Formula  Symmetry  Case  Method  Result
Ca2MgAg3  P63/mmc  -  r2SCAN meta-GGA  ρ 5.20 g cm⁻³; energy relative to competing phases 26 meV per atom; cohesive energy 2.66 eV atom⁻¹; N(E_F) 0.59 per eV per atom
quadruple perovskite YCu3Fe4O12  Im-3  (110) surface  RPBE  RPBE adsorption energy of Cl 0.03 eV
ZnPtHf  #62  -  r2SCAN meta-GGA  ρ 14.19 g cm⁻³; energy relative to competing phases 65 meV per atom; cohesive energy 5.35 eV atom⁻¹; N(E_F) 0.51 per eV per atom
gamma-Ti3O5  C2/c  (112) surface  r²SCAN+rVV10  surface energy γ 1.50 J m⁻²
Hf3P  P42/n  (111) surface  r2SCAN meta-GGA  surface energy γ 2.03 J m⁻²
CdAg₂GeTeS₃  #8  -  the study of doping limits (r²SCAN+rVV10, against HSE06's band edges)  depth of the n-type pinning level below the bottom of the conduction band 0.37 eV; Fermi-level limit for hole doping, measured upward from the top of the valence band 0.12 eV; doping limit (lesser of n-type and p-type) 0.12 eV
arsenopyrite-type RhP2  P21/c  (100) surface  r2SCAN meta-GGA  surface energy γ 1.18 J m⁻²
GaY₅Se₅  #12  temperature: 300  r2SCAN meta-GGA  four-phonon contribution to the total scattering rate of heat-carrying phonons at room temperature (BTE, r2SCAN) 11.0 %; phonon mean-free-path at a normalised accumulated thermal conductivity of 0.5 at room temperature (Peierls–Boltzmann equation, r²SCAN) 32.6 nm